First-principles data

At the HSE06 level, the (112̄0) surface plane of N₄Ta₃V (P6̄m2, no. 187) (4.3 Å slab) shows a vacuum work function of 4.1 eV. According to vdW-DF-cx, the (100) surface of Ca2LaIr (Pnma) (7.5 Å film) has a vacuum work function of 1.5 eV. At the r2SCAN+rVV10 level, the (110) surface plane of CoMn₄Ti₅ (P4/mmm, no. 123) (6.2 Å slab) (remark: doubtful) shows a vacuum work function of 4.5 eV. At the HSE06 level, the (010) surface plane of FeMnS₃ (P2₁/m, no. 11) (9.7 Å slab) (remark: doubtful) shows a vacuum work function of 5.6 eV. At the r2SCAN+D3(BJ) level, a 2D sheet of MoNbS₃Se (Pm, no. 6) (thickness of 4 layers) (remark: doubtful) shows a vacuum work function of 6.0 eV. According to r²SCAN, the (112̄0) surface plane of AlGeN₂Ti₄ (P6̄m2, no. 187) (6.0 Å slab) has a vacuum work function of 3.6 eV. According to r²SCAN, the (110) surface plane of CuFePd₃ (Cmcm, no. 63) (7.6 Å slab) has a vacuum work function of 4.5 eV. According to r2SCAN+D3(BJ), the (112̄0) surface plane of C₂MgSSc₄ (P6̄m2, no. 187) (6.7 Å slab) has a vacuum work function of 2.9 eV.